Computed values

Q: What does ωB97M-V//r2SCAN+rVV10 give for the etch step (*O)3Si(OH) + HF(g) + HF(g) → (*O)3SiF + HF(g) + H2O(g) (HF replacing OH, with a second HF as the proton's relay) on α-cristobalite SiO2(101) with 4.9 single silanols per nm² (1.63 nm² cell) (remark: r2SCAN+rVV10 missed its lab check on barriers)?
A: The intrinsic barrier from the adsorbed state is 1.03 eV.